Cu3AsSe2S2 in C2
functional: r²SCANh
formation energy: -0.27 eV/atom

sulvanite (Cu3VS4)
functional: r2SCAN meta-GGA
formation energy: -0.72 eV/atom

Gd2AlGe6 in C2/m
functional: r2SCAN meta-GGA
formation energy: -0.44 eV/atom

AgBi4Cu3W8O32 in P-1
functional: HSE06 hybrid DFT
formation energy: -1.71 eV/atom